Computed values

MgNiGe2O6 [C2/c]; r2SCAN+U; lowest optical vibration at Γ 120 cm⁻¹
lanthanum molybdenum germanide (LaMoGe3) [P63/mmc]; r²SCAN; lowest optical vibration at Γ 72 cm⁻¹; highest vibration at Γ, without the longitudinal shift 278 cm⁻¹
Bi2TeS2 [R3m]; r2SCAN+rVV10; lowest optical vibration at Γ 37 cm⁻¹; highest vibration at Γ, with the longitudinal shift 245 cm⁻¹; mean frequency of the polar vibrations 84 cm⁻¹
NaV3O7 [C2]; r2SCAN+U; lowest optical vibration at Γ -23 cm⁻¹
olivine LiMnPO4; r2SCAN+U; lowest optical vibration at Γ 88 cm⁻¹
sodium lithium titanium fluoride (Na2LiTiF6) [P21/c]; r2SCAN+U; lowest optical vibration at Γ 76 cm⁻¹
Cu2ZnSiSe2S2 [C2]; r2SCAN+rVV10; lowest optical vibration at Γ 63 cm⁻¹; highest vibration at Γ, with the longitudinal shift 491 cm⁻¹; largest principal static permittivity 9.82
magnesium zinc sulfide (MgZnS2) [Pna21]; r2SCAN+rVV10; lowest optical vibration at Γ 73 cm⁻¹; highest vibration at Γ, with the longitudinal shift 412 cm⁻¹; mean frequency of the polar vibrations 304 cm⁻¹